DFT results

| Crystal | Space group | Method | Remark | Result |
|---|---|---|---|---|
| hexagonal zirconium aluminum antimonide Zr$_5$AlSb$_3$ | P6$_3$/mcm | r2SCAN meta-GGA | - | mean phonon frequency (Zr) 160 cm-1; mean phonon frequency (Al) 304 cm-1; mean phonon frequency (Sb) 135 cm-1 |
| hexagonal Na$_2$Se$_2$ (sodium diselenide) | P6$_3$/mmc | r2SCAN+rVV10 | - | percent change of axes for 1 percent of volume (a) 0.31; percent change of axes for 1 percent of volume (c) 0.38 |
| tetragonal strontium tin nitride SrSnN$_2$ | I$\bar{4}$2d | r2SCAN meta-GGA | signs depend on the cell's orientation | Pockels coefficient (r63) -3.32 pm/V; Pockels coefficient (r41) -1.86 pm/V |
| Cu2CdGeSe3S | Cm | r2SCAN + spin-orbit coupling | The undoped crystal's own electrons and holes change the coefficient by 10 μV/K or more up to 10¹⁹ per cm³ at 600 K and up to 10²⁰ at 900 K, and the second set's often at heavier doping and lower temperature too. Those values, of which some even have their sign reversed, hang on the gap, and on giving electrons and holes the same relaxation time. r2SCAN usually makes a gap too narrow. HSE06 gives these bands a gap of 0.97 eV | undoped Seebeck coefficient with scattering by density of states (300 K) -436 μV/K; undoped Seebeck coefficient with scattering by density of states (600 K) -197 μV/K; undoped Seebeck coefficient with scattering by density of states (900 K) -126 μV/K |